Computed values

AlNi₄Ti₃ [#123] by PBE → ΔH_f -0.46 eV atom⁻¹
Hf9Mo4B [P63/mmc] by r2SCAN → magnetization M 0.00 μB/atom
NbLiN₂ [#11] by r2SCAN → magnetization M 0.00 μB/atom
AuLiCl₂ [#166], gap: HSE06, wavelength: 589, thickness: 500 by PBE with spin-orbit coupling, by independent particles and with the shift to HSE06's gap, at long wavelengths → zero-frequency IPA refractive index n(0) including spin–orbit interaction 2.04, static-limit birefringence Δn(0) at the independent-particle level (SOC included) 0.176
AlInAs₂ [#26] by r²SCAN+rVV10 → calculated electronic band gap 1.27 eV
Ho₂Ba₃O₆ [#63] by HSE06 (remark: 4f levels left out) → calculated lowest direct bandgap 4.00 eV
CuAgSe [#129] by r²SCAN+rVV10 → density 8.05 g/cm³, formation energy ΔE_cp relative to the most competing phases 47 meV/atom, cohesion energy 3.43 eV atom⁻¹, DOS at E_F 0.07 per eV per atom [lab value: density = 7.91 g/cm³ (tetragonal)]
CdBa₂ [#139] by r2SCAN → magnetization M 0.00 μB/atom
GaBa₂SbO₆ [#225] by an optimally tuned hybrid (PBE-based) → tuned short-range Fock exchange fraction α 24.8 %, spread Ω of the Wannier function used in the optimal tuning 0.96 Å²
InTl₃Te₄ [#121] by HSE06 → calculated electronic band gap 0.57 eV
OsFe₂O₆ [#162] by r²SCAN+U → K_0 234 GPa
tetragonal spinel Fe₂CuO₄ by r2SCAN → largest local moment 3.74 μ_B, spin polarization ratio at the Fermi energy (absolute value) 0.0 %